* Sc4O4S3 (space group Amm2): r2SCAN shear elastic modulus 50.1 GPa, Young's modulus of elasticity 132 GPa, Poisson's coefficient ν 0.31, mass density 3.63 g/cm^3, bulk modulus (K) 117 GPa, A^U 2.3
* Zn2BaF6 (space group P-31m): r2SCAN shear elastic modulus 21.9 GPa, Young's modulus of elasticity 59.3 GPa, Poisson's coefficient ν 0.35, mass density 4.56 g/cm^3, bulk modulus (K) 66.0 GPa, A^U 1.7
* CdP2O6 (space group C2/c): r2SCAN shear elastic modulus 24.3 GPa, Young's modulus of elasticity 62.8 GPa, Poisson's coefficient ν 0.29, mass density 3.66 g/cm^3, bulk modulus (K) 48.8 GPa, A^U 1.6; vs experiment: CdP2O6 (orthorhombic, P212121): density = 3.88 g/cm³ (X-ray diffraction)
* Cu3Co4ZrO12 (space group Im-3): r²SCAN+U shear elastic modulus 124 GPa, Young's modulus of elasticity 319 GPa, Poisson's coefficient ν 0.29, mass density 6.66 g/cm^3, bulk modulus (K) 248 GPa, A^U 0.02